Simulation summary

Calculations on the band of the Si-O stretch of O bonded to Hf and Si (mixed with the bend of OH bonded to Hf and Si; one mode per cell) at the reacting site after the step O-HfCl2(OH)* + H2O → O-HfCl(OH)2* + HCl (earlier: HfCl4 binds at O-H and loses Cl as HCl, then H2O replaces the grafted group's Cl with OH, releasing HCl) on α-cristobalite SiO2(101) slab bearing 4.9 single silanols (≡Si-OH) per square nanometer of surface (simulation cell of 1.6 nm²) with DFT (PBEsol) (remark: the product may have lower forms) yield a mean length of the bonds involved in the stretch of 1.625 Å.